Simulation summary

Within r2SCAN on r2SCAN+rVV10 geometries, a surface Rh atom (bonded to 9 Rh, and to Si of the adsorbate; 0.1 Å above the adsorbate-free surface's top heavy atom; one of 2 alike) beside reacted SiH2 (split into SiH (on Rh) and H (on Rh)) on bare Rh(111) surface (adsorbed at an areal density of 1.01/nm²) (remark: other products may be lower) is found to have a Bader effective charge of rhodium in the ground state of -0.38 e and a Bader charge on Rh in the core-hole state, including the charge of the hole of -0.42 e.
perovskite CaTiO3 with 1 La for Ca and 1 Sc for Ti in 8 formula units (one quasi-random cell, stress-free, space group P1, pseudocubic axes a ≤ b ≤ c, single domain at 0 K and fixed strain) was studied in r2SCAN+rVV10 with PBEsol's Born charges and ε∞ (remark: this method missed its lab check; the perovskite cell's tilts and polarity may come from its cation order; functionals disagree on how polar it is; the cell is polar, so this may be a frozen ferroelectric's response; r2SCAN+rVV10 overestimates undoped CaTiO3's permittivity), where its large-signal ε_r (E ∥ a, ±1 MV/cm) equals 146, its a-axis polarisation induced by a field of 1 MV/cm in the less polarisable sense equals 12.46 μC/cm², its W_st (1 MV/cm, E ∥ a, stiffer sense) equals 4.88 J/cm³, its ΔP_a at E = 1 MV/cm (softer polarity) equals 13.28 μC/cm² and its energy storage density (ESD) at 1 MV/cm in the softer of the ±a directions equals 4.55 J/cm³.
Within RPBE//rev-vdW-DF2, the reaction SiH3CH3* → CH3* + SiH3* on Ni-terminated δ-Ni2Si(100) (axes b < a < c) precovered with 2.9 PF3 per nm² (1.05 nm² cell) (remark: the barrier may be too high, as the path starts above the reactants' lowest state; the layer rearranges into a higher form than its reference, and a lower one may exist; the clean surface's value is doubtful) is found to have a ΔE_TS relative to the clean surface (gas-phase reference for both) of 0.70 eV.
Within r2SCAN with semicore states, a Ga atom (bonded to 4 O at 1.83 to 1.88 Å) in Ga-Zn-O in the amorphous phase (Ga:Zn at. ratio 5:1) (pristine, quenched model 4) (remark: such values missed their lab check; a learned potential made the glass) is found to have a C_Q(⁷¹Ga) of -15.8 MHz.
Within r2SCAN ΔSCF, a defect pair of interstitial H and Si at the Al position in rhombohedral perovskite lanthanum aluminate (charge 0, atom: O with 1 Si at 1.72 Å and 4 La at 2.33 to 3.14 Å, 1.7 Å from the defect) (remark: such values missed their lab check) is found to have an E_B(O 1s) − E_B(O 1s, perfect crystal) of -0.39 eV, an O 1s initial-state CLS vs. defect-free bulk of -0.28 eV and a final-state contribution to the O 1s core-level shift relative to the perfect crystal of -0.11 eV.
Within harmonic transition-state theory on optB88-vdW//rev-vdW-DF2, TaF5* + Al* → TaF4* + AlF* at the Al-terminated (110) facet of Al3Ta with 17.2 Al per nm² already preadsorbed (slab area 1.4 × 10⁻¹⁴ cm² per cell) (remark: the same calculation in rev-vdW-DF2 missed its lab check on clean surfaces' barriers; the barrier may be too low, as DFT didn't follow the whole path; a lower minimum lies just before the saddle; DFT didn't follow the whole path; may be too fast, as any rise to the separated fragments isn't counted) is found to have a log10 k_fwd (s⁻¹ per site, unit coverages) at 200 °C of 8.8, a log10 k_fwd (s⁻¹ per site, unit coverages) at 300 °C of 9.3 and a log10 k_fwd (s⁻¹ per site, unit coverages) at 400 °C of 9.7.
A defect pair of a substitutional Te impurity and a substitutional Te impurity in silicon-I (spin magnetic moments of 0 and 1 μB in charge states +2 and +1, respectively) was studied in DD-r2SCAN (remark: it has rearranged away from the named sites; such values missed their lab check), where its relaxation energy in charge state +2, from the equilibrium geometry of charge state +1 equals 0.04 eV, its Huang–Rhys factor S for relaxation in charge state +2 from the geometry of charge state +1 equals 2.4, its ħΩ (charge +2, +2/+1 configuration coordinate) equals 16 meV, its relaxation energy in charge state +1, from the equilibrium geometry of charge state +2 equals 0.03 eV, its Huang–Rhys factor S for relaxation in charge state +1 from the geometry of charge state +2 equals 2.2 and its ħΩ (charge +1, +2/+1 configuration coordinate) equals 16 meV.
Within PBEsol on HSE06 geometries, Si on Zr's site next to interstitial O in monoclinic ZrO2 (P21/c) (charge -1, spin 1/2, about C1 symmetry, nucleus: O with 4 Zr at 2.15 to 2.26 Å and 1 O at 2.37 Å, 3.95 Å from the atom with the most spin) (remark: this charge is never the stable one) is found to have an isotropic hyperfine parameter a for ¹⁷O of -4.55 MHz, a ¹⁷O dipolar hyperfine coupling T (A∥ = a_iso + 2T) of -3.41 MHz, a ¹⁷O nuclear quadrupole coupling e²Qq/h of 1.14 MHz and a Voronoi spin population of the atom of 0.020 electrons.
initially clean VN(100) with 1.5 nm⁻² of N replaced, each by 3 Cl (periodic surface cell, 0.67 nm² in area) was studied in rev-vdW-DF2//r2SCAN+rVV10 (remark: its electronic state is in doubt), where its work function (WF) equals 5.72 eV and its ΔΦ relative to the unmodified surface equals 1.68 eV.
Within binary-encounter-Bethe (BEB) theory on G0W0 levels//ωB97X-D3(BJ), gaseous AlH(OSiMe3) (name: hydrido(trimethylsiloxo)aluminium) (remark: this method missed its lab check) is found to have a total electron ionization (EI) cross-section maximum of 18.2 Å².
A defect pair of Ta at the Sn position and N at the O position in rutile tin dioxide (No. 136) (defect charge 0, Cs point symmetry) was studied in r²SCAN, where its bond length r(N–Ta) in the defect centre equals 1.895 Å and its total spin moment m_spin equals 0 μB.
An ordered monolayer of the amine C4H11N (R-NH2 → RNH2*, R = butyl) on clean palladium (111) surface (molecular coverage 4.36 nm⁻², 2 per periodic cell) was studied in rev-vdW-DF2 (remark: r2SCAN+rVV10's magnetism here may be an artefact), where its number of gauche defects in the tails equals 0 per cell, its mean count of surface attachment bonds equals 1 per molecule and its average length of the bonds between the molecule's nitrogen and surface palladium equals 2.18 Å.
the gas-phase dissociative electron attachment e⁻ + NbF5(thf) → NbF4(thf) + F⁻ (thf: tetrahydrofuran) was studied in r2SCAN-D4//ωB97X-D3(BJ) (remark: not checked against measurements), where its thermodynamic energy threshold E_thr at 0 K equals 2.40 eV.
diffusion of Zr along the Rh(111)–α-quartz SiO2(0001) coincidence boundary, SiO2 being O-terminated (13:4 coincidence cell, rotation angle 13.9°, SiO2 strained by -1.5% and -1.5%) was studied in r²SCAN (remark: this method missed its lab check; an idealized interface; metastable, as the host can rebuild around the defect), where its segregation energy from the energetically most favorable site in bulk rhodium (negative if exothermic) equals -3.61 eV.
A C atom (in C16H41HfN4; bonded to 2 H, N and C; C-N 1.49 Å, C-C 1.51 Å; one of 3 alike) of reacted Hf(NEt2)4 (turned into C16H41HfN4 (with H from the slab, on O)) on SiO2 (amorphous, 4.1 surface OH per nm²) (adsorbed at an areal density of 0.34/nm²) was studied in PBEsol ΔSCF on r2SCAN+rVV10 geometries (remark: not checked against measurements; one small patch, and a learned potential made the glass; the surface is metastable, as it has a lower form; other products may be lower), where its core-level C 1s binding-energy shift (relative to C bonded to 2 H, N and C in gaseous Hf(NEt2)4, a mean over 8 such atoms) equals 0.79 eV.
Within rev-vdW-DF2//r2SCAN+rVV10, the reaction PH2C(CH3)3(g) → PHC(CH3)3* + H* (dissociative adsorption; PHC(CH3)3 goes to the Ga atom and H to the P atom) at the two atoms of one dimer (bare Ga and bare P) on clean GaP(001)-(2×4), heterodimer-terminated (simulation box cross-sectional area: 2.36 nm2) (remark: r2SCAN+rVV10 missed its lab check on barriers) is found to have a barrier height ΔE‡ referenced to the adsorbed reactant state of 1.01 eV, a transition-state energy relative to the separated reactants of 0.04 eV and a reverse activation barrier E_a,r of 0.96 eV.
a Ge dangling bond backed by two Si and one Ge near the interface of SiO2 on relaxed Si0.5Ge0.5(001) (0.9 Å into the Si0.5Ge0.5 from interface 1, total charge 0, reaction: Ge• + H2 → Ge-H + H) was studied in HISS (remark: one path at one site in one model; the same calculation in HSE06 missed its lab check), where its reaction energy from isolated reactants to isolated products equals 1.19 eV.
Within HSE, a Si vacancy close to the SiO2/strained Si0.75Ge0.25(001) interface (in-plane lattice constant of Si) (Si0.75Ge0.25 side of interface 1, d = 7.8 Å, NN = 1 Ge + 3 Si) (remark: one site in one model; one charge is only metastable; this method missed its lab check) is found to have a Franck–Condon (vertical) charge transition level, +2 → +1, above the Si0.75Ge0.25 valence band edge of -0.31 eV, a reorganization energy in the final charge state, q = +2 → +1 of 0.09 eV, a Franck–Condon (vertical) charge transition level, +1 → +2, above the Si0.75Ge0.25 valence band edge of -0.49 eV, a reorganization energy in the final charge state, q = +1 → +2 of 0.10 eV and a ΔQ (+2/+1) of 1.7 amu^½ Å.
the elementary step Si2H6* → SiH3SiH2* + H* on the Si termination of tetragonal MoSi2(112) at 6.5 nm⁻² Br precoverage (slab area 1.24 × 10⁻¹⁴ cm² per cell) was studied in harmonic transition-state theory on rev-vdW-DF2 (remark: this method missed its lab check on clean surfaces' barriers; the layer has a lower arrangement that the search missed; the surface itself rearranges), where its base-10 logarithm of the reaction probability per incident gas molecule at 300 °C, if not blocked by the layer equals -9.2.
gaseous WF(OH) (name: fluoro(hydroxo)tungsten) was studied in G0W0@ωB97X-D3(BJ)//ωB97X-D3(BJ) (remark: not checked against measurements; a ground state's spin is unsure), where its binding energy of occupied level 7 counted down from the HOMO, degenerate levels counted once equals 19.5 eV, its binding energy of occupied level 8 counted down from the HOMO, degenerate levels counted once equals 31.8 eV and its binding energy of occupied level 9 counted down from the HOMO, degenerate levels counted once equals 36.2 eV.
the reaction Ni(dmap)2* → Ni(CH3N(CH3)CH2C(CH3)O)(dmap)* + H* on Al/Ni-terminated NiAl(110) precovered with 1.8 dmap per nm² (1.64 nm² cell, dmap: 1-dimethylamino-2-propoxide) was studied in harmonic transition-state theory on optB88-vdW//rev-vdW-DF2 (remark: the same calculation in rev-vdW-DF2 missed its lab check on clean surfaces' barriers; the barrier may be too high, as the path starts above the reactants' lowest state; the layer rearranges into a higher form than its reference, and a lower one may exist; the search may have missed a lower arrangement of the layer; may be too fast, as any rise to the separated fragments isn't counted), where its log₁₀ of the forward rate constant k_f (s⁻¹) at 200 °C equals -2.0, its log₁₀ of the forward rate constant k_f (s⁻¹) at 300 °C equals 0.6, its log₁₀ of the forward rate constant k_f (s⁻¹) at 400 °C equals 2.5 and its base-10 logarithm of the reaction probability per incident gas molecule at 300 °C, if not blocked by the layer equals -8.3.
A C atom (bonded to 3 H and C; C-C 1.53 Å; one of 2 alike) of intact adsorbed AlEt3 on (0001)-oriented β-Si3N4 with surface concentrations of 6.0 × 10¹⁴ OH/cm² and 6.0 × 10¹⁴ NH/cm² (adsorbed at an areal density of 0.67/nm²) was studied in HSE06 ΔSCF on r2SCAN+rVV10 geometries (remark: not checked against measurements; the surface is metastable, as it has a lower form), where its C 1s chemical shift ΔE_b against C with 3 H and one C as neighbours in a free triethylaluminium (TEAl) molecule equals -0.62 eV.
Within r2SCAN+rVV10, the etch step CH3Cl(g) → CH3 (on 1 Ru) + Cl (on 1 Ru) (CH3Cl breaking its C-Cl bond) on clean (110) surface of RuO2 (periodic surface cell, 1.18 nm² in area) (remark: not checked against measurements; r2SCAN+rVV10's magnetism here may be an artefact) is found to have an intrinsic barrier from the adsorbed state of 1.34 eV, a transition-state energy relative to the separated reactants of 0.22 eV and a barrier height for the reverse reaction of 1.23 eV.
Within HSE06-D3(BJ)//r2SCAN+rVV10, the etch step (*Ge)SiCl3 → *GeCl + SiCl2(g) (SiCl2 leaving) on Ge(111), with one H on each top Ge atom (1.25 nm² cell) (remark: its k-points omit Γ, so the gap may be too wide) is found to have a calculated electronic band gap of the thin slab prior to the step, with surface states included of 1.82 eV, a highest occupied level of the slab relative to the vacuum level before reaction of -5.17 eV, a lowest unoccupied level of the slab relative to the vacuum level before reaction of -3.34 eV, a calculated thin-slab band gap including surface states after the reaction step and removal of any gaseous product of 1.82 eV, a position of the slab's highest occupied electronic level after the step and loss of any gaseous product (vacuum level set to zero) of -5.18 eV and a lowest unoccupied energy level of the slab relative to vacuum after the reaction step and removal of any gaseous product of -3.36 eV.
Within r2SCAN+rVV10, the reaction Al-N + H2 → Al-H + H-N of one molecule with one Al-N bond in glassy Al3O3N (mean from a sample of 3 typical bonds) (remark: barely checked against measurements; a learned potential made the glass; probably about 0.2 eV too low, to judge by coupled cluster on molecules; the search is unsure in glasses with a metal; at some sites the attacked bond doesn't fully break) is found to have a saddle-point energy (isolated molecule + pristine glass taken as zero) of 2.72 eV.
Within r2SCAN+rVV10 on r2SCAN geometries, ruthenium interstitial in amorphous La2O3 (cell average, taking the minimum-energy configuration from each cell) (remark: not checked against measurements; a learned potential made the glass) is found to have a (4+/3+) charge transition level above the VBM of 0.96 eV.
Within RPBE, C diffusion along the Σ5(210)[001] STGB in fcc Cu (remark: the same calculation in r2SCAN missed its lab check) is found to have a Q ∥ [001] (incl. any defect formation) of 0.46 eV, a Q ∥ [1-20] (incl. any defect formation) of 0.71 eV, a change in diffusion activation energy from bulk to boundary (direction of lowest activation energy) of -0.60 eV and an activation energy in the easiest direction minus the bulk value, plus the segregation energy of -1.13 eV.
Within r2SCAN on r2SCAN+rVV10 geometries, the reaction Mg-O + H2 → Mg-H + H-O of one molecule with one Mg-O bond in amorphous MgSiO3 (at one 2.03 Å bond picked as typical, with the attacked Mg bonded to 5 O, and the leaving O to 1 Si and 2 Mg at angles of 121° and 124° to the bond) (remark: not checked against measurements; a learned potential made the glass; the search is unsure in glasses with a metal) is found to have an E(pre-reaction complex) − E(empty glass) − E(free molecule) of 0.42 eV.
Within r2SCAN+rVV10//rev-vdW-DF2, bond scission in (CH3)2NNH2* to give N(CH3)2* and NH2* on Mo(110) with a pre-existing PF3 adlayer of density 3.6 nm⁻² (slab area 1.12 × 10⁻¹⁴ cm² per cell) (remark: the same calculation in rev-vdW-DF2 missed its lab check on clean surfaces' barriers; any barrier to entering the layer is left out) is found to have a saddle-point energy with respect to the gaseous reactant of -1.83 eV.
A surface Ni atom (bonded to 9 Ni, and to S of the adsorbate; 0.1 Å above the adsorbate-free surface's top heavy atom; one of 2 alike) beside reacted EtSH (split into C2H5S (on Ni) and H (on Ni)) on bare Ni(111) surface (adsorbed at an areal density of 1.20/nm²) was studied in RPBE ΔSCF on r2SCAN+rVV10 geometries (remark: its lab check passed, but had no case like this; its calibration, in a metal, may not carry over; other products may be lower; about the mean of a spin-split line), where its Ni 2p3/2 binding energy (referenced to the Fermi level, calibrated to one measured line) equals 852.03 eV.
polar orthorhombic (Pca21) Hf0.5Zr0.5O2 with Se on 6.25% of the anion sites (stress-free, one quasi-random Hf16Zr16O60Se4 cell, uniform polarization reversal with the polar and spacer layers swapping roles) was studied in GGA-PBEsol (remark: the same calculation in r2SCAN+rVV10 missed its lab check; real films switch at far lower fields), where its forward-switching intrinsic E_c, from the steepest gradient of the energy–polarization path equals 17.9 MV/cm and its E_c (intrinsic, max. path slope, backward) equals 18.0 MV/cm.
the reaction SiH2Cl2* → SiHCl2* + H* on Si-terminated IrSi(011) (axes b < a < c) precovered with 7.6 Si per nm² (1.57 nm² cell) was studied in RPBE//rev-vdW-DF2 (remark: not checked against measurements; a pose with a barely broken bond is lower; an adsorbed state may be short-lived), where its reaction energy for separately adsorbed reactants and products equals -0.90 eV.